Computed values

A C atom (in CHF2; bonded to H and 2 F, and to O of the surface) of reacted CF2 (turned into CHF2 (with H from the slab, on O)) on 4H-SiC(0001), with one OH on each top Si atom (coverage 1.02 per nm²) was studied in r2SCAN on r2SCAN+rVV10 geometries (remark: an idealized termination; other products may be lower), where its ground-state QTAIM charge of C equals 1.75 e, its net Bader charge of the core-ionized carbon atom, core-hole charge included equals 0.74 e and its ΔN_Bader of the adsorbate (core-hole state minus ground state, overestimates charge transfer) equals 0.73.

Within r2SCAN on r2SCAN+rVV10 geometries, a C atom (bonded to 3 H and Cl) of intact adsorbed CH3Cl on clean Cu(111) (adsorbed at a surface density of 1.14 × 10¹⁴ per cm²) is found to have a ground-state QTAIM charge of C of 0.04 e, a net Bader charge of the core-ionized carbon atom, core-hole charge included of -0.98 e and a ΔN_Bader of the adsorbate (core-hole state minus ground state, overestimates charge transfer) of 0.66.

A C atom (in C10H24N3O3W; bonded to 3 H and N) of the adsorbed product of the step O-W(NtBu)2(NMe2)* + O3 → O-W(NtBu)2(NMeCH2-OOOH)* (earlier: W(NtBu)2(NMe2)2 binds at O-H and loses NMe2 as HNMe2) on SiO2(101) (α-cristobalite, single SiOH: 4.9 nm⁻²) (adsorbed at a surface density of 0.61 × 10¹⁴ per cm²) was studied in r2SCAN on r2SCAN+rVV10 geometries (remark: the product may have lower forms), where its ground-state QTAIM charge of C equals 0.38 e, its net Bader charge of the core-ionized carbon atom, core-hole charge included equals -0.75 e and its ΔN_Bader of the adsorbate (core-hole state minus ground state, overestimates charge transfer) equals 0.09.

Within r2SCAN on r2SCAN+rVV10 geometries, a C atom (bonded to 2 H and C, and to 3 W of the surface; one of 2 alike) of intact adsorbed (2,4-dimethylpentadienyl)(ethylcyclopentadienyl)ruthenium on bare W(110) (coverage 0.88 per nm²) (remark: partly dissociated, with a bond stretched by over 18%) is found to have a ground-state QTAIM charge of C of -0.54 e, a net Bader charge of the core-ionized carbon atom, core-hole charge included of -1.26 e, a ΔN_Bader of the adsorbate (core-hole state minus ground state, overestimates charge transfer) of 0.77 and a range (max − min) of C 1s shifts over like atoms in the initial-state approximation of 0.26 eV.

A C atom (in C9H24HfN3; bonded to 3 H and N; one of 3 alike) of the adsorbed product of the step O-H* + Hf(NEtMe)4 → O-Hf(NEtMe)3* + HNEtMe on OH-terminated α-Al2O3(0001) with terminal and bridging OH densities of 5.1 and 5.1 nm⁻², respectively (adsorbed at a surface density of 0.73 × 10¹⁴ per cm²) was studied in r2SCAN on r2SCAN+rVV10 geometries (remark: the product may have lower forms), where its ground-state QTAIM charge of C equals 0.40 e, its net Bader charge of the core-ionized carbon atom, core-hole charge included equals -0.73 e, its ΔN_Bader of the adsorbate (core-hole state minus ground state, overestimates charge transfer) equals 0.08 and its range (max − min) of C 1s shifts over like atoms in the initial-state approximation equals 0.42 eV.

Within r2SCAN on r2SCAN+rVV10 geometries, a C atom (bonded to 3 H and C; C-C 1.53 Å; one of 3 alike) of intact adsorbed Hf(NEtMe)4 on Ru(0001), with a quarter layer of O in hcp hollows (2×2) (coverage 0.57 per nm²) is found to have a ground-state QTAIM charge of C of -0.03 e and a range (max − min) of C 1s shifts over like atoms in the initial-state approximation of 0.16 eV.

A C atom (in a molecule with no bond to the surface; bonded to 3 H and C; one of 4 alike) of intact adsorbed SiH2(NEt2)2 on (0001) surface of β-Si3N4 with NH2 and NH coverages of 6.0 and 6.0 nm⁻² (adsorbed at a surface density of 0.67 × 10¹⁴ per cm²) was studied in r2SCAN on r2SCAN+rVV10 geometries, where its ground-state QTAIM charge of C equals 0.01 e, its net Bader charge of the core-ionized carbon atom, core-hole charge included equals -1.08 e, its ΔN_Bader of the adsorbate (core-hole state minus ground state, overestimates charge transfer) equals 0.05 and its range (max − min) of C 1s shifts over like atoms in the initial-state approximation equals 0.30 eV.

Within r2SCAN on r2SCAN+rVV10 geometries, a C atom (bonded to 2 H and 2 C; one of 2 alike) of intact adsorbed BuSH on clean Co(0001) (adsorbed at a surface density of 1.19 × 10¹⁴ per cm²) (remark: at best metastable, as a reacted form is lower) is found to have a ground-state QTAIM charge of C of 0.04 e and a range (max − min) of C 1s shifts over like atoms in the initial-state approximation of 0.29 eV.

Within r2SCAN on r2SCAN+rVV10 geometries, a C atom (bonded to O and Co; C-O 1.16 Å, C-Co 1.73 Å) of intact adsorbed Co(CO)3(NO) on OH-terminated m-HfO2(-111) (terminal OH: 2.3 nm⁻², bridging OH: 2.3 nm⁻²) (adsorbed at a surface density of 0.76 × 10¹⁴ per cm²) (remark: a bond of the surface opens) is found to have a ground-state QTAIM charge of C of 0.97 e.

Within r2SCAN on r2SCAN+rVV10 geometries, a C atom (in C6H16HfN2; bonded to 3 H and N; one of 2 alike) of the adsorbed product of the step O-H* + O-Hf(NEtMe)3* → (O)2Hf(NEtMe)2* + HNEtMe (earlier: Hf(NEtMe)4 binds at O-H and loses NEtMe as HNEtMe) on hydroxylated monoclinic ZrO2(001), with 7.5 bridging OH per nm² (coverage 0.93 per nm²) (remark: the product may have lower forms) is found to have a ground-state QTAIM charge of C of 0.41 e, a net Bader charge of the core-ionized carbon atom, core-hole charge included of -0.73 e, a ΔN_Bader of the adsorbate (core-hole state minus ground state, overestimates charge transfer) of 0.17 and a range (max − min) of C 1s shifts over like atoms in the initial-state approximation of 0.11 eV.